Computed values

Calculations on CuAsF₅ in C2/c, monoclinic with r2SCAN+U+rVV10 yield an avg. Bader vol. (Cu) of 9.4 Å3, an avg. Bader vol. (As) of 14.7 Å3 and an avg. Bader vol. (F) of 13.3 Å3.
With DFT (r2SCAN), we obtain for LaAu3Al in P63/mmc an avg. Bader vol. (La) of 21.2 Å3, an avg. Bader vol. (Au) of 26.5 Å3 and an avg. Bader vol. (Al) of 6.5 Å3.
With DFT (r2SCAN), we obtain for LaMg₂H₇ in P4₁2₁2, tetragonal an avg. Bader vol. (La) of 19.6 Å3, an avg. Bader vol. (Mg) of 5.5 Å3 and an avg. Bader vol. (H) of 9.3 Å3.
Calculations on Ba₆IrAg₃ in P2₁/c, monoclinic with DFT (r2SCAN) yield an avg. Bader vol. (Ba) of 37.3 Å3, an avg. Bader vol. (Ir) of 42.9 Å3 and an avg. Bader vol. (Ag) of 50.7 Å3.
Calculations on La₁₁Pd₄Ge₆ in C2/m, monoclinic with DFT (r2SCAN) yield an avg. Bader vol. (La) of 26.0 Å3, an avg. Bader vol. (Pd) of 23.5 Å3 and an avg. Bader vol. (Ge) of 33.7 Å3.
With DFT (r2SCAN), we obtain for beta1-NiZn in P4/mmm an avg. Bader vol. (Ni) of 12.0 Å3 and an avg. Bader vol. (Zn) of 11.1 Å3.
With DFT (r2SCAN), we obtain for YMg₃Cu₂ in P6₃/mmc, hexagonal an avg. Bader vol. (Y) of 17.9 Å3, an avg. Bader vol. (Mg) of 8.4 Å3 and an avg. Bader vol. (Cu) of 36.7 Å3.
With DFT (r2SCAN), we obtain for Sr₃Au₂ in R3̄, rhombohedral an avg. Bader vol. (Sr) of 24.8 Å3 and an avg. Bader vol. (Au) of 46.0 Å3.
With DFT (r2SCAN), we obtain for Ca₃Cu₇Ag₂ in R3̄m, rhombohedral an avg. Bader vol. (Ca) of 13.7 Å3, an avg. Bader vol. (Cu) of 17.5 Å3 and an avg. Bader vol. (Ag) of 19.9 Å3.
With r2SCAN+U+rVV10, we obtain for C₇H₁₄MnO₁₂ in P1̄, triclinic an avg. Bader vol. (Mn) of 10.0 Å3, an avg. Bader vol. (H) of 2.3 Å3, an avg. Bader vol. (C) of 7.7 Å3 and an avg. Bader vol. (O) of 16.9 Å3.
Calculations on HfZrSb in I4/mmm, tetragonal with DFT (r2SCAN) yield an avg. Bader vol. (Hf) of 18.4 Å3, an avg. Bader vol. (Zr) of 17.4 Å3 and an avg. Bader vol. (Sb) of 31.0 Å3.
With DFT (r2SCAN), we obtain for Ba4PtZn3 in Pmm2 an avg. Bader vol. (Ba) of 34.0 Å3, an avg. Bader vol. (Pt) of 37.7 Å3 and an avg. Bader vol. (Zn) of 32.8 Å3.
Calculations on Y2ScN3 in Immm with DFT (r2SCAN) yield an avg. Bader vol. (Y) of 12.6 Å3, an avg. Bader vol. (Sc) of 9.4 Å3 and an avg. Bader vol. (N) of 15.7 Å3.
With r2SCAN+rVV10, we obtain for RbLiCeBr6 in P-31c an avg. Bader vol. (Rb) of 29.5 Å3, an avg. Bader vol. (Li) of 3.9 Å3, an avg. Bader vol. (Ce) of 18.8 Å3 and an avg. Bader vol. (Br) of 42.7 Å3.
With r2SCAN+U, we obtain for Ba5Mn3O12F in P63/m an avg. Bader vol. (Ba) of 24.1 Å3, an avg. Bader vol. (Mn) of 7.8 Å3, an avg. Bader vol. (O) of 16.0 Å3 and an avg. Bader vol. (F) of 18.1 Å3.
With DFT (r2SCAN), we obtain for V₅Fe₆Sn in Immm, orthorhombic an avg. Bader vol. (V) of 10.7 Å3, an avg. Bader vol. (Fe) of 14.3 Å3 and an avg. Bader vol. (Sn) of 18.9 Å3.
Calculations on MgCo₈ in I4/mmm, tetragonal with DFT (r2SCAN) yield an avg. Bader vol. (Mg) of 4.8 Å3 and an avg. Bader vol. (Co) of 12.2 Å3.
Calculations on CaPb(BO3)2 in R-3 with DFT (r2SCAN) yield an avg. Bader vol. (Ca) of 11.9 Å3, an avg. Bader vol. (Pb) of 13.5 Å3, an avg. Bader vol. (B) of 1.6 Å3 and an avg. Bader vol. (O) of 14.7 Å3.
Calculations on TiWP2 in Imm2 with DFT (r2SCAN) yield an avg. Bader vol. (Ti) of 9.4 Å3, an avg. Bader vol. (W) of 15.3 Å3 and an avg. Bader vol. (P) of 17.1 Å3.
Calculations on TlUCl₅ in C2/c, monoclinic with r2SCAN+U yield an avg. Bader vol. (Tl) of 33.7 Å3, an avg. Bader vol. (U) of 19.2 Å3 and an avg. Bader vol. (Cl) of 34.6 Å3.
With r2SCAN+U, we obtain for Bi2FeHfO6 in P21/c an avg. Bader vol. (Bi) of 17.1 Å3, an avg. Bader vol. (Fe) of 9.8 Å3, an avg. Bader vol. (Hf) of 9.8 Å3 and an avg. Bader vol. (O) of 13.0 Å3.
Calculations on ScZr₂Al₆ in P6/mmm, hexagonal with DFT (r2SCAN) yield an avg. Bader vol. (Sc) of 12.1 Å3, an avg. Bader vol. (Zr) of 16.5 Å3 and an avg. Bader vol. (Al) of 19.5 Å3.
With DFT (r2SCAN), we obtain for Nb₃VMo₈ in Immm, orthorhombic an avg. Bader vol. (Nb) of 14.7 Å3, an avg. Bader vol. (V) of 11.4 Å3 and an avg. Bader vol. (Mo) of 17.0 Å3.
Calculations on In₃I₂Cl in I4/mmm, tetragonal with r2SCAN+rVV10 yield an avg. Bader vol. (In) of 32.0 Å3, an avg. Bader vol. (I) of 47.2 Å3 and an avg. Bader vol. (Cl) of 35.8 Å3.
With r2SCAN+rVV10, we obtain for Hg₂PCl in Pmma, orthorhombic an avg. Bader vol. (Hg) of 26.4 Å3, an avg. Bader vol. (P) of 23.7 Å3 and an avg. Bader vol. (Cl) of 29.9 Å3.
With DFT (r2SCAN), we obtain for La₂Zn₇Ge in P4̄m2, tetragonal an avg. Bader vol. (La) of 22.9 Å3, an avg. Bader vol. (Zn) of 17.9 Å3 and an avg. Bader vol. (Ge) of 22.2 Å3.
With DFT (r2SCAN), we obtain for In₅S₈ in F4̄3m, cubic an avg. Bader vol. (In) of 16.0 Å3 and an avg. Bader vol. (S) of 28.8 Å3.
Calculations on C₂H₈Co₂O₈P₂ in P2₁/c, monoclinic with r2SCAN+rVV10 yield an avg. Bader vol. (Co) of 9.3 Å3, an avg. Bader vol. (H) of 4.4 Å3, an avg. Bader vol. (C) of 10.5 Å3, an avg. Bader vol. (P) of 3.4 Å3 and an avg. Bader vol. (O) of 14.6 Å3.
Calculations on ScFeSi₂ in Cmce, orthorhombic with DFT (r2SCAN) yield an avg. Bader vol. (Sc) of 10.3 Å3, an avg. Bader vol. (Fe) of 12.7 Å3 and an avg. Bader vol. (Si) of 16.7 Å3.
Calculations on Fr₂RbMoF₆ in Fm3̄m, cubic with r2SCAN+U yield an avg. Bader vol. (Fr) of 40.0 Å3, an avg. Bader vol. (Rb) of 23.6 Å3, an avg. Bader vol. (Mo) of 12.5 Å3 and an avg. Bader vol. (F) of 16.2 Å3.
Calculations on Y₃MgRh₄ in R3̄m, rhombohedral with DFT (r2SCAN) yield an avg. Bader vol. (Y) of 14.1 Å3, an avg. Bader vol. (Mg) of 6.0 Å3 and an avg. Bader vol. (Rh) of 25.3 Å3.
With DFT (r2SCAN), we obtain for Y₁₂Co₅Sb in Immm, orthorhombic an avg. Bader vol. (Y) of 20.5 Å3, an avg. Bader vol. (Co) of 28.4 Å3 and an avg. Bader vol. (Sb) of 46.6 Å3.